Within r2SCAN+D4, a sheet of CaAsTe3 in R-3 (1 layer) is found to have an electron affinity of 4.7 eV.
Within SCAN, a neutral V$_{O}$ center (site 2 of 2) in HfZrSi$_{2}$O$_{8}$ in I-4m2 (36-atom supercell, elemental reference states) (remark: doubtful: it includes the strain energy of another functional's geometry) is found to have a formation energy of 6.2 eV.